Calculated properties

We ran hybrid DFT (HSE06) on LiGeAsTe (Pca21) and found that its calculated minimum direct energy gap is 1.93 eV.

When AgZn₂GaS₄ (No. 121) is calculated with r2SCANh, the calculated minimum direct energy gap is 2.71 eV, the calculated SOC-corrected band gap is 2.70 eV, the calculated density is 4.42 g/cm^3 and the ΔE vs. competing phases is 10 meV/atom.